Calculated properties

1. KAg2AlF6 in R-3, Hg substituting for Al, 1 in 4: HSE06 substitution energy 10.98 eV